DFT results

Q: What does r²SCAN give for Cd2Hg4SeS5 (#1)?
A: The energy of mixing from CdHg2Se3 and CdHg2S3 in the Cc structure is 4.503 meV/atom.

Task: estimate the r²SCAN result for a (10-10)-oriented SrNi3Ge2 surface (#194) (10.4 Å film).
Answer: surface energy 1.66 J/m²

Q: What does WC give for a lanthanum-on-calcium substitution in Ca2TeF2 (#139) (1 in 10)?
A: The net spin moment of the cell is 1 μB and the largest spin moment on one atom is 0.225 μB.

Q: What does rev-vdW-DF2 give for HfZrBi (I4mm)?
A: The density of states within about 0.4 eV of the Fermi level is 0.737 states/eV per atom.

Task: estimate the GGA-PBEsol result for Hf7Nb12Mo2W7C21 (#146) (far pair) (remark: doubtful: the cells may differ in a second way, such as a distortion that only some of them made, so their differences needn't come from the stated change).
Answer: interaction energy of the pair (negative for attraction) 0.897 eV

Task: estimate the GGA-PBEsol result for the (11-20) surface of HgSnSe (P3m1) (6.2 Å film).
Answer: ionization energy 4.23 eV

Q: What does r2SCAN+rVV10 give for the (1 1 0) facet of strontium hexafluorogermanate (SrGeF6) (#225) (8.9 Å film)?
A: The surface energy is 0.65 J/m².

Q: What does DFT-LDA give for the (100) surface of BaCu2HfSe4 (I222) (12.6 Å film) (remark: doubtful: it includes the strain energy of another functional's geometry)?
A: The surface energy is 0.47 J/m².

Q: What does r²SCAN give for Au substituting for Cu in Sr3Cu2Zn2Sb4 (P-3m1) (1 in 8)?
A: The lattice constant a is 4.532 Å, the lattice constant c is 16.54 Å, the mean distance from the doped site to its 3 nearest neighbours is 2.724 Å and the change in volume per atom is 0.607 %.

Q: What does HSE give for the (100) surface of ScGe2 (Cmcm) (7.7 Å film) (remark: doubtful: it includes the strain energy of another functional's geometry)?
A: The surface energy is 1.43 J/m².

Q: What does HSE give for a (10-10)-oriented Mn3Rh2Pt surface (#164) (3.7 Å film) (remark: doubtful: it includes the strain energy of another functional's geometry)?
A: The surface energy is 1.97 J/m².

Task: estimate the MGGAC result for CaIr2RhAl4 (R-3m).
Answer: calculated band gap 0.00 eV

Q: What does GGA-PBEsol give for the (110) surface of VWFe2 (P4/mmm) (5.8 Å film)?
A: The surface energy is 3.31 J/m².

Task: estimate the HISS result for SrSnS2 (#11).
Answer: calculated smallest direct gap 0.857 eV

Task: estimate the LDA (VWN) result for Cu8SnGe (P422).
Answer: density of states within about 0.4 eV of the Fermi level 0.311 states/eV per atom

Q: What does r²SCAN give for a neutral lanthanum vacancy (site 1 of 2) in La3Cu4Zn7 (#12) (28-atom cell)?
A: The density of states within about 0.4 eV of the Fermi level is 0.506 states/eV per atom.